First-principles data

We ran rev-vdW-DF2 on the reaction HMe-amd* → Me-amd* + H* on Si-terminated IrSi(011) (axes b < a < c) (HMe-amd: N,N'-dimethylacetamidine, Me-amd: N,N'-dimethylacetamidinate) (remark: this method missed its lab check) and found that its reaction barrier measured from the adsorbed reactant is 0.74 eV and its energy of the activated complex relative to the reactant in the gas phase is -1.48 eV.

When AsH3 on the pristine bixbyite Y2O3 (111) surface (adsorbed without dissociation, 0.52/nm²) is calculated with r2SCAN+rVV10 (remark: at best metastable, as a reacted form is lower in r2SCAN+rVV10), the shortest adsorbate–surface As–Y distance is 3.17 Å and the largest Δr(As–H) upon adsorption is -0.015 Å.

We ran PBE0-D3(BJ)//ωB97X-D3(BJ) on the gas-phase dissociative ionization e⁻ + SiMe3(NEtMe) → SiMe3 + NEtMe⁺ (rearranged) + 2 e⁻ (remark: not checked against measurements) and found that its thermodynamic threshold energy at 0 K is 9.08 eV.

We ran a collision-limit estimate on ωB97M(2)//PBE0-D3(BJ) on the gas-phase reaction BCl2(NHiPr) → BCl2 + NHiPr (remark: not checked against measurements) and found that its upper-bound log10 k(p→∞) at 200 °C, with k in s⁻¹ is -41.5, its upper-bound log10 k(p→∞) at 300 °C, with k in s⁻¹ is -30.7 and its upper-bound log10 k(p→∞) at 400 °C, with k in s⁻¹ is -23.1.